Q: What does r²SCAN give for monoclinic ReTl2Cl2Br4 (space group C2/m, No. 12) (remark: not the ground state)?
A: The enthalpy of formation is -1.0 eV atom⁻¹.

Task: estimate the r²SCAN result for orthorhombic Y3Cu4Ge4 (yttrium copper germanide) (space group Immm, No. 71).
Answer: enthalpy of formation -0.7 eV atom⁻¹

Q: What does LDA give for a sheet of monoclinic Cr3CoTe8 (chromium cobalt telluride) (space group C2/m, No. 12) (1-layer slab)?
A: The enthalpy of formation is 0.1 eV atom⁻¹.

Q: What does TM give for two-layer pseudowollastonite (CaSiO3) (space group C2/c) (remark: doubtful: it includes the strain energy of another functional's geometry)?
A: The enthalpy of formation is -3.1 eV atom⁻¹.
As measured, it has a formation enthalpy of -389.2 kcal/mol (pseudowollastonite, 298 K).